First-principles data

DFT-PBEsol run on tetragonal ZrNi6Al (space group P4/mmm, tetragonal) finished: energy of formation = -0.5 eV per atom
WC run on trigonal HfZr2C3 (space group P3m1, trigonal) finished: energy of formation = -0.3 eV per atom